DFT results

compound  case  functional  remark  result
low-density amorphous InGaZnO$_4$ (5.24 g/cm³)  O atom (bonded to 1 In, 1 Ga and 1 Zn; 1.92 Å from the defect) at interstitial H (charge -1; as a hydroxyl; nearest metals Ga at 2.4 Å, Zn at 2.5 Å, Zn at 2.5 Å, In at 2.6 Å and In at 3.1 Å)  HSE06 on r2SCAN geometries  such values missed their lab check; a learned potential made the glass; metals trap two of the electrons, and in HSE06 such forms are almost never as stable as charge +1; includes a lasting rearrangement of the glass  oxygen-17 quadrupolar coupling C_Q 4.29 MHz
alpha-quartz silica  silicon-site tin complexed with an interstitial hydrogen atom, charge 0, spin 1/2, about C1 symmetry, nucleus: Si with 4 O at 1.59 to 1.62 Å, 3.3 Å from the atom with the most spin  r2SCAN on HSE06 geometries  the isotropic part lacks core polarization  isotropic hyperfine constant a(²⁹Si) -9.48 MHz; ²⁹Si anisotropic hyperfine parameter b (with A∥ = a + 2b) -1.49 MHz